## MgCl2(10-14), top Mg atom (originally bonded to 5 Cl) carrying 1 py (py = pyridine), 1.56 nm² cell
r2SCAN+rVV10 results
Bader charge of the Mg atom: 1.74 e
total Bader charge of the ligands: 0.02 e
outward displacement of the Mg atom: 0.33 Å
length of the Mg atom's shortest bond to the surface: 2.44 Å
number of the Mg atom's remaining bonds to the surface: 5